Calculated properties

crystal & symmetry & theory & result & experiment \\
\hline
lawsonite (CaAl2Si2O7(OH)2·H2O) & Cmcm & r2SCAN+rVV10 & formation energy -2.61 eV/atom & formation enthalpy = -4869.1 kJ/mol for CaAl2Si2O7(OH)2(H2O) (lawsonite, 298 K) \\
columbite calcium metaniobate & - & HSE06 hybrid DFT & static dielectric constant 19.2 & static permittivity = 22.8 (298 K, component 11, at 5-500 kHz) \\